Computed values

At the PET-MAD-S 1.6 (machine-learned potential) level, the (10-10) surface of hexagonal Ta$_{5}$NbN$_{6}$ in P-62m (9.0 Å film) shows a surface energy σ of 3.20 J m-2.
At the r²SCAN+SOC level, the (010) surface of orthorhombic VW$_{2}$N$_{3}$ in Amm2 (7.1 Å film) (remark: doubtful: it includes the strain energy of another functional's geometry) shows a surface energy σ of 2.33 J m-2.
According to PBE, the (001) surface of monoclinic PtPdSe$_{2}$S$_{2}$ in P2$_{1}$/c (5.6 Å film) (remark: doubtful: it includes the strain energy of another functional's geometry) has a surface energy σ of 0.15 J m-2.
At the PET-OMAD-S (machine-learned potential) level, the (010) surface of TiAl2 in Cmmm (6.1 Å film) shows a surface energy σ of 1.71 J m-2.
At the LDA level, the (110) surface of B20 nickel monosilicide (9.5 Å film) (remark: doubtful: it includes the strain energy of another functional's geometry) shows a surface energy σ of 1.35 J m-2.
According to RPBE, the (001) surface of δ-titanium nitride (10.6 Å film) (remark: doubtful: it includes the strain energy of another functional's geometry) has a surface energy σ of 1.12 J m-2.
At the PBEsol level, the (11-20) surface of trigonal Cd$_{4}$As$_{2}$S in P3m1 (11.1 Å film) shows a surface energy σ of 0.22 J m-2.
According to r2SCAN, the (11-20) surface of Hf2CN in R-3m (6.4 Å film) has a surface energy σ of 3.43 J m-2.
At the PBEsol level, the (010) surface of BaSbBr in Fdd2 (5.1 Å film) shows a surface energy σ of 0.31 J m-2.
According to PBE, the (010) surface of orthorhombic Ni$_{2}$GeSi in Pmc2$_{1}$ (11.2 Å film) (remark: doubtful: it includes the strain energy of another functional's geometry) has a surface energy σ of 2.04 J m-2.
According to PBEsol, the (010) surface of orthorhombic TaNbB$_{2}$ in Amm2 (8.2 Å film) has a surface energy σ of 4.37 J m-2.
When ZrO2 (monoclinic, P21/c) is measured, the mean surface energy is 1.9 J/m² (surface enthalpy, derived from experimental data). According to SevenNet-0 (machine-learned potential), the (001) surface of monoclinic ZrO2 in P21/c (8.0 Å film) (remark: doubtful: the cells may differ in a second way, such as a distortion that only some of them made, so their differences needn't come from the stated change) has a surface energy σ of 1.16 J m-2.